a-InGaZnO4 model prepared by cooling at 270 K/ps, O atom (bonded to 2 In and 1 Zn at 1.86 to 2.10 Å), defect-free quenched configuration #8 by LAK on r2SCAN geometries (remark: such values missed their lab check; a learned potential made the glass) => ¹⁷O C_Q 3.54 MHz
amorphous In-Ga-Zn oxide (In:Ga:Zn = 3:1:1), O atom (bonded to 2 In and 1 Ga at 1.88 to 2.22 Å), defect-free, quenched sample 4 by HSE06 on r2SCAN geometries (remark: such values missed their lab check; a learned potential made the glass) => ¹⁷O C_Q 3.15 MHz